Simulation summary

MgCd3Te4 [I-42m], Cd and Mg on each other's sites, charge: 0
functional: r²SCAN+rVV10
formation energy of a pair of neighbouring anti-site defects: -0.01 eV

orthorhombic terbium ruthenium boride (Tb₂RuB₆) [Pbam], B and Ru on each other's sites, charge: 0
functional: r²SCAN
formation energy of a pair of neighbouring anti-site defects: 4.15 eV

orthorhombic rubidium manganese sulfide (Rb₂MnS₂) [Ibam], Mn and Rb on each other's sites, charge: 0
functional: r²SCAN+rVV10
formation energy of a pair of neighbouring anti-site defects: 3.07 eV

hexagonal Mg-Ga compound Mg₂Ga [P-62c], Ga and Mg on each other's sites, charge: 0
functional: r²SCAN
formation energy of a pair of neighbouring anti-site defects: 0.78 eV

trigonal silver gallium aluminum oxide (Ag₂GaAlO₄) [P-3m1], Al and Ga on each other's sites, charge: 0
functional: r²SCAN
formation energy of a pair of neighbouring anti-site defects: -0.10 eV

CaSn(BO3)2 [R-3], Ca and Sn on each other's sites, charge: 0
functional: r²SCAN
formation energy of a pair of neighbouring anti-site defects: 2.81 eV

orthorhombic yttrium molybdenum oxide (YMoO₃) [Pnma], Mo and Y on each other's sites, charge: 0
functional: r²SCAN+U
formation energy of a pair of neighbouring anti-site defects: 1.57 eV

tetragonal holmium palladium germanide (HoPd₂Ge₂) [I4/mmm], Ge and Pd on each other's sites, charge: 0
functional: r²SCAN
formation energy of a pair of neighbouring anti-site defects: 1.59 eV

orthorhombic La-Ag-Al compound LaAgAl [Pnma], Ag and Al on each other's sites, charge: 0
functional: r²SCAN
formation energy of a pair of neighbouring anti-site defects: -0.13 eV

hexagonal Ti-Ga compound Ti₂Ga [P6₃/mmc], Ga and Ti on each other's sites, charge: 0
functional: r²SCAN
formation energy of a pair of neighbouring anti-site defects: 1.57 eV

skutterudite SrPt₄Ge₁₂, Ge and Pt on each other's sites, charge: 0
functional: r²SCAN
formation energy of a pair of neighbouring anti-site defects: 1.40 eV

LHO pyrochlore, Hf and La on each other's sites, charge: 0
functional: r²SCAN
formation energy of a pair of neighbouring anti-site defects: 2.55 eV

double perovskite Sr₂InTaO₆, In and Ta on each other's sites, charge: 0
functional: r²SCAN
formation energy of a pair of neighbouring anti-site defects: 1.16 eV

cubic As4 Ge1 Se8 [F-43m], As and Ge on each other's sites, charge: 0
functional: r²SCAN+rVV10
formation energy of a pair of neighbouring anti-site defects: 0.86 eV

Sc5TiN6 [C2/m], Sc and Ti on each other's sites, charge: 0
functional: r²SCAN
formation energy of a pair of neighbouring anti-site defects: 0.04 eV

AuCu3-type UGe₃ [Pm-3m], Ge and U on each other's sites, charge: 0
functional: r²SCAN
formation energy of a pair of neighbouring anti-site defects: 4.07 eV

thortveitite (scandium pyrosilicate) [C2/m], Sc and Si on each other's sites, charge: 0
functional: r²SCAN
formation energy of a pair of neighbouring anti-site defects: 3.26 eV

orthorhombic La4 O4 Se3 [Amm2], O and Se on each other's sites, charge: 0
functional: r²SCAN
remark: ends as another defect, in which an exchanged atom lies far from the site that it was given
formation energy of a pair of neighbouring anti-site defects: 3.66 eV

Sc3RhSi3 [Pnma], Rh and Si on each other's sites, charge: 0
functional: r²SCAN
formation energy of a pair of neighbouring anti-site defects: 1.61 eV

YVO3 [Pnma], V and Y on each other's sites, charge: 0
functional: r²SCAN+U
formation energy of a pair of neighbouring anti-site defects: 2.72 eV

AlMoO(PO4)2 [P4/ncc], Al and Mo on each other's sites, charge: 0
functional: r²SCAN+U
formation energy of a pair of neighbouring anti-site defects: 4.05 eV

tetragonal manganese vanadium fluoride (Mn₂VF₆) [P4₂/mnm], Mn and V on each other's sites, charge: 0
functional: r²SCAN+U
formation energy of a pair of neighbouring anti-site defects: -0.01 eV

trigonal rubidium calcium lanthanum bromide (RbCaLaBr₆) [P-31c], Ca and La on each other's sites, charge: 0
functional: r²SCAN+rVV10
formation energy of a pair of neighbouring anti-site defects: 0.33 eV

Ge11Si18As3 [P1], As and Si on each other's sites, charge: 0
functional: r²SCAN
formation energy of a pair of neighbouring anti-site defects: -0.17 eV

tetragonal calcium cobalt silicide (CaCoSi) [P4/nmm], Co and Si on each other's sites, charge: 0
functional: r²SCAN+rVV10
formation energy of a pair of neighbouring anti-site defects: 2.87 eV

MgZn2-type TmRe₂, Re and Tm on each other's sites, charge: 0
functional: r²SCAN
formation energy of a pair of neighbouring anti-site defects: 4.10 eV

hexagonal ruthenium boride (Ru₇B₃) [P6₃mc], B and Ru on each other's sites, charge: 0
functional: r²SCAN
formation energy of a pair of neighbouring anti-site defects: 4.89 eV

hexagonal S1 Sb3 Sc5 [P6₃/mcm], Sb and Sc on each other's sites, charge: 0
functional: r²SCAN
formation energy of a pair of neighbouring anti-site defects: 4.61 eV

AlSiP3 [Pnma], Al and Si on each other's sites, charge: 0
functional: r²SCAN
formation energy of a pair of neighbouring anti-site defects: 0.99 eV

orthorhombic niobium platinum silicide (NbPtSi) [Pnma], Nb and Pt on each other's sites, charge: 0
functional: r²SCAN
formation energy of a pair of neighbouring anti-site defects: 2.11 eV

fluorite-type PtSn₂, Pt and Sn on each other's sites, charge: 0
functional: r²SCAN
formation energy of a pair of neighbouring anti-site defects: 2.05 eV

orthorhombic Al5 P3 Se3 [Pmm2], P and Se on each other's sites, charge: 0
functional: r²SCAN
formation energy of a pair of neighbouring anti-site defects: 1.09 eV